Simulation summary

ωB97X-D3(BJ) run on intermediate species in the vapor-phase reaction between RhCl(CO)₂ and Si₂H₆ that yields Rh(SiH₃)(CO)₂ and SiH₃Cl, singlet, whose only reacting bonds are the old Rh-Cl and the new Rh-Si, off the path finished: entropy relative to the separated reactants at 298 K and 1 bar = -173.5 J/(mol K), length of the extra rhodium-silicon bond connecting the two reaction partners = 2.33 Å, Mayer bond order of the extra rhodium–silicon bond connecting the two reactant fragments = 0.90, Hirshfeld charge of the first reactant fragment = 0.07 e
ωB97X-D3(BJ) run on intermediate in the oxidative addition reaction RhCl(CO) + Si₂H₆ → Rh(SiH₃)₂Cl(CO) in the gas phase, 2S + 1 = 3, old and new bonds coexisting finished: entropy relative to the separated reactants at 298 K and 1 bar = -149.9 J/(mol K), length of the extra rhodium-hydrogen bond connecting the two reaction partners = 1.86 Å, Mayer bond order of the extra rhodium–hydrogen bond connecting the two reactant fragments = 0.29, Hirshfeld charge of the first reactant fragment = -0.06 e, spin density summed over the first reactant's atoms = 1.77
ωB97X-D3(BJ) run on reactant complex in the gas-phase reaction of MoOF₄ with SiH₃OH to give Mo(OSiH₃)(OH)F₄, singlet; second reactant: a molecular model of a lone silanol, in its smallest model; surface modeled: silica finished: entropy relative to the separated reactants at 298 K and 1 bar = -146.0 J/(mol K), Hirshfeld charge of the first reactant fragment = -0.13 e
ωB97X-D3(BJ) run on the reactant complex of the gas-phase ligand exchange AlH(CH3)2 + SiH2I2 → Al(CH3)2I + SiH3I, singlet finished: entropy relative to the separated reactants at 298 K and 1 bar = -159.5 J/(mol K), Hirshfeld charge of the first reactant fragment = -0.18 e
ωB97X-D3(BJ) run on product complex (PC) of WF₆(g) + Si(NH₂)₄(g) → W(NH₂)F₅(g) + SiF(NH₂)₃(g), singlet; second reactant: a molecular model of an amino group; surface modeled: silicon nitride finished: entropy relative to the separated reactants at 298 K and 1 bar = -119.6 J/(mol K), Hirshfeld charge of the first reactant fragment = -0.27 e
ωB97X-D3(BJ) run on pre-reaction complex for the gas-phase abstraction reaction Ti(CH₃)Cl₃ + H → Ti(CH₃)Cl₂ + HCl, S = 1/2 finished: entropy relative to the separated reactants at 298 K and 1 bar = -70.5 J/(mol K), Hirshfeld charge of the first reactant fragment = -0.04 e, spin density summed over the first reactant's atoms = 0.08
ωB97X-D3(BJ) run on ligand-exchange intermediate for B(CH₃)₃(g) + AlH₃(g) → BH(CH₃)₂(g) + AlH₂(CH₃)(g), total spin 0, having both the existing and the new bonds finished: entropy relative to the separated reactants at 298 K and 1 bar = -162.2 J/(mol K), length of the extra boron-aluminum bond connecting the two reaction partners = 2.21 Å, Mayer bond order of the extra boron–aluminum bond connecting the two reactant fragments = 0.33, Hirshfeld charge of the first reactant fragment = -0.09 e
ωB97X-D3(BJ) run on reactant-side complex (gas-phase silylation, Al(CH₃)₂Cl + SiH₂Cl₂ → Al(SiHCl₂)(CH₃)₂ + HCl), in the singlet electronic state finished: entropy relative to the separated reactants at 298 K and 1 bar = -157.7 J/(mol K), length of the extra aluminum-chlorine bond connecting the two reaction partners = 2.55 Å, Mayer bond order of the extra aluminum–chlorine bond connecting the two reactant fragments = 0.32, Hirshfeld charge of the first reactant fragment = -0.17 e